Computed values

InGa3Se6 in No. 1, gap: HSE06, wavelength: 1550, thickness: 500 / r2SCAN with independent particles and HSE06's gap, at 1550 nm / n at 1550 nm (for ħω < direct E_g): 2.64 / optical birefringence at λ = 1550 nm (provided ħω is below the direct bandgap): 0.027
YScCl3 in C2/m, gap: HSE06, wavelength: 1550, thickness: 500 / r2SCAN+rVV10 with independent particles and HSE06's gap, at 1550 nm / n at 1550 nm (for ħω < direct E_g): 2.93 / optical birefringence at λ = 1550 nm (provided ħω is below the direct bandgap): 0.225
KNaB10C2 in No. 107, gap: G0W0, wavelength: 1550, thickness: 500 / r2SCAN with independent particles and G0W0's gap, at 1550 nm / n at 1550 nm (for ħω < direct E_g): 2.36 / optical birefringence at λ = 1550 nm (provided ħω is below the direct bandgap): 0.065